r²SCAN gives CaLa2Co4Ga2 (C2/m) a calcium electric field gradient (Vzz) of -4.87 ×10²¹ V/m², an EFG asymmetry (Ca) of 0.09, a magnitude of the Ca quadrupole coupling constant of 4.80 MHz, a highest-frequency Ca NQR line of 1.03 MHz, a lanthanum electric field gradient (Vzz) of 14.1 ×10²¹ V/m² and an EFG asymmetry (La) of 0.81.